| Formula | Space group | Method | Static birefringence Δn (IPA) | Zero-frequency IPA refractive index n(0) |
|---|---|---|---|---|
| LiTaMoO6 | Pbcn | r²SCAN with independent particles and G0W0's gap, at long wavelengths | 0.194 | 2.23 |
| Cs3Ge2Br9 | P3m1 | r²SCAN+rVV10 with independent particles and HSE06's gap, at long wavelengths | 0.011 | 2.24 |
| SrTi(PO4)2 | C2/c | r²SCAN with independent particles and HSE06's gap, at long wavelengths | 0.066 | 1.78 |
| LiCa3NbN4 | C2/c | r²SCAN with independent particles and HSE06's gap, at long wavelengths | 0.074 | 2.26 |
| Cs2CaSnH6 | P4mm | r²SCAN with independent particles and r²SCAN's gap, at long wavelengths | 1.432 | 2.96 |
| AgZnGaS3 | Cm | r²SCAN with independent particles and r²SCAN's gap, at long wavelengths | 0.065 | 2.51 |
| barium disulfide | C2/c | r²SCAN+rVV10 with independent particles and HSE06's gap, at long wavelengths | 0.341 | 2.17 |
| Na4HgP2 | R-3m | r²SCAN+rVV10 with independent particles and HSE06's gap, at long wavelengths | 0.809 | 2.44 |